Calculated properties

| formula | space group | system | functional | median free path (heat carriers) [nm] | median speed (heat carriers) [km/s] | median lifetime (heat carriers) [ps] |
|---|---|---|---|---|---|---|
| Ho6WO12 | R-3 | temperature: 300 K | r2SCAN | 47 | 2.6 | 15 |
| Ca3Ga2P4 | C2/c | at 600 K | r2SCAN | 14 | 3.2 | 3.9 |